Computed values

We ran r2SCAN+rVV10 on polar orthorhombic Hf0.5Zr0.5O2 (space group 29) with cation-site Gd at 12.5% and compensating O vacancies on 3.12% of the O sublattice (coherently strained (111) film, 0% biaxial, disorder represented by one Hf14Zr14Gd4O62 quasirandom cell, single ferroelectric domain, 1-axis long, 3-axis parallel to the fluorite-referenced polarization) (remark: not checked against measurements) and found that its e33 is -0.75 C/m², its e31 is -0.16 C/m², its e32 is -1.10 C/m², its e15 is 0.22 C/m² and its e24 is 0.73 C/m². When the reaction Mo(C6H6)2 → Mo(C6H6)* + C6H6 on native oxide of tungsten, modeled as amorphous WO3 with 4.1 OH per nm² (cell footprint 1.46 nm²) is calculated with HSE06-D3(BJ)//r2SCAN+rVV10 (remark: r2SCAN+rVV10 missed its lab check on barriers; a lower path may exist; an electron probably moves on adsorption; from a constrained structure, not a true saddle; its electronic state is in doubt; may be too low, as electrons probably enter the slab's coarsely sampled conduction band; one patch of a glass that a learned potential made; the adsorbed molecule is an ion), the activation barrier relative to the adsorbed state is 1.42 eV. We ran DFT-r2SCAN on scandium-doped wurtzite GaN (16.7% of cation sites) ((0001) layer, +3% biaxial strain, one quasi-random Ga40Sc8N48 structure, lowest polarization-inversion path found with no constraint on the path, 48 formula units) (remark: not checked against measurements) and found that its activation barrier for ferroelectric switching is 82.0 meV per formula unit. We ran DFT-r2SCAN on an O atom (bonded to 2 In and 1 Ga; 3.37 Å from the defect) at interstitial H (charge +1; as a hydroxyl; nearest metals Ga at 2.5 Å, In at 2.8 Å, In at 2.9 Å, In at 3.0 Å and In at 3.0 Å) in a-InGaZnO4 (low density, 4.75 g/cc) (remark: such values missed their lab check; a learned potential made the glass; includes a lasting rearrangement of the glass) and found that its NQCC C_Q for ¹⁷O is -4.06 MHz and its electric-field-gradient (EFG) asymmetry η is 0.65. We ran r2SCAN+rVV10 on antipolar Pbca HfO2 co-doped with 3.12% La and 3.12% Sc on the cation sublattice and charge-compensated by 1.56% vacancies on the O sublattice (zero stress, one Hf30LaScO63 special quasirandom structure (SQS)) (remark: not checked against measurements) and found that its energy referenced to the polar Pca21 structure is -18.2 meV per formula unit. When the gas-phase dissociative ionization e⁻ + Rh(acac)3 → Rh(acac)2⁺ + acac + 2 e⁻ (acac: acetylacetonato) is calculated with B2GP-PLYP-D3(BJ)//ωB97X-D3(BJ) (remark: not checked against measurements; a ground state's spin is unsure), the thermodynamic energy threshold E_thr at 0 K is 10.47 eV. We ran DFT-r2SCAN on Lu3Ge4 (space group Cmcm) (r2SCAN structure, axes a < b < c) and found that its average Fermi velocity is 6.25 ×10⁵ m/s. When the rupture of the Si–N linkage upon OH⁻ attack on Si(NHSiH3)(NH2)2–NH2 (a molecular model of silicon nitride) in aqueous media (extra explicit waters: 3, etchant: 1 M, mechanism: associative) is calculated with ωB97M-V/C-PCM//B3LYP-D4 (remark: this method missed its lab check; the change with temperature is unreliable; ωB97M-V's Si-N barriers are far below those from measured etch rates), the per-bond log10 TST rate (rate in s⁻¹) for 1 M etchant at T = 80 °C is 1.8. We ran DFT-HSE06 on P on Si's site in HfSiO4 (space group I41/amd) (net spin 1 μB at charge -2 and 0 μB at charge -3) (remark: one charge is never the lowest (negative U); it has rearranged away from the named sites) and found that its total mass-weighted distortion ΔQ (-2/-3) is 9.20 amu^½ Å and its maximum ionic displacement between the -2 and -3 charge states is 1.08 Å. When the reaction O-HfBr3* + H2O → O-HfBr2(OH)* + HBr (co-reactant's ligand exchange; following O-H* + HfBr4 → O-HfBr3* + HBr; the grafted Hf is bonded to two O and one OH of the surface) on hydroxylated monoclinic HfO2(-111) surface with terminal and bridging OH densities of 2.3 and 2.3 nm⁻², respectively (cell cross-section 1.31 nm² parallel to the surface) is calculated with HSE06-D3(BJ)//r2SCAN+rVV10 (remark: r2SCAN+rVV10 missed its lab check on barriers; a higher saddle may lie on the way; a lower path may exist; other bonds change too; the barrier may be largely the molecule's release from another site), the Ea from the adsorbed state is 1.68 eV, the energy of the transition state above the separated reactants is 0.02 eV, the reverse barrier relative to an intermediate state is 0.66 eV and the maximum uphill energy along the full pathway through desorption, from any state to any later one is 2.04 eV. We ran r2SCAN + a Boltzmann size-effect model on WAlB (space group Cmcm) (single-crystalline, (010) top surface, I ∥ [001], specularity parameter p = 0 at all surfaces) (remark: not checked against measurements; its bulk resistivity comes from a calculation that missed its lab check) and found that its resistivity at 295 K for a film thickness of 5 nm is 32.1 uOhm cm, its resistivity at 295 K for a film thickness of 10 nm is 26.4 uOhm cm and its resistivity at 295 K for a film thickness of 20 nm is 23.4 uOhm cm. When a Hf atom (bonded to 4 O at 1.96 to 2.18 Å and 2 N at 2.29 to 2.53 Å; 1.0 Å into the amorphous HfO2 from the interface at the N face (000-1) of GaN) in a stack of HfO2 on GaN(0001) is calculated with DFT-HSE06 (remark: one small model of the interface), the Hf IAO charge (ground state) is 1.58 e. We ran HSE06 (relaxed in HSE06) on a single O2 molecule in an interstitial position in amorphous 1:2 Ga-Zn oxide (at the edge of a void, where it stays an S = 1 O2 molecule at net charge 0, neither O attached to a metal atom) (remark: a learned potential made the glass; not checked against measurements, and a related check on crystals missed; one site in one model; includes a lasting rearrangement of the glass) and found that its (1-/0) acceptor level below the conduction band is 0.50 eV and its (2-/1-) double acceptor level below the conduction band is 0.76 eV. We ran rev-vdW-DF2 on Si2H6 adsorbed on Si-terminated MnP-type RhSi(011) (axes b < a < c) (remark: some starts fell apart, so it may be short-lived) and found that its shortest H-Rh distance (adsorbate H, surface Rh) is 1.70 Å, its shortest Si-Rh distance (adsorbate Si, surface Rh) is 2.34 Å, its minimum Si-Si bond length between adsorbate and surface is 2.59 Å, its shortest H-Si distance (adsorbate H, surface Si) is 1.70 Å, its d_max(Si-H) within the adsorbate is 1.78 Å and its length of the Si–Si bond in the adsorbed state is 2.35 Å. We ran optB88-vdW//r2SCAN+rVV10 on the reaction Ru(tmm)(CO)3 → Ru(tmm)(CO)2* + CO (Ru(tmm)(CO)3 = tricarbonyl(trimethylenemethane)ruthenium) at a full inhibitor layer of butanoic acid (bound by nPrCOOH + OH* → C4H7O2* + H2O; 3.4 per nm²), less one molecule per cell, on amorphous SiO2 with 4.1×10¹⁴ OH/cm² (cell footprint 1.45 nm²) (remark: not checked against measurements; an unconfirmed saddle; one patch of a glass that a learned potential made; the slab has a lower form) and found that its saddle-point energy relative to the isolated reactants is 0.76 eV, its activation barrier relative to the adsorbed state is 1.56 eV and its shift of the transition-state energy by the inhibitor, inhibited less uninhibited surface, each at its best site is 0.05 eV. When the Zn_i defect in monoclinic As2Se3 (space group P21/c) (using elemental reference phases for the atomic chemical potentials) is calculated with DFT-HSE06 (remark: a lower state may be missing; not checked against measurements), the defect formation energy E^f for a mid-gap Fermi level is 0.34 eV, the most stable charge state with the Fermi level at midgap is 2 e, the charge-state +2 formation energy (EF at the VB maximum) is -1.71 eV and the charge-state 0 formation energy (EF at the VB maximum) is 0.80 eV.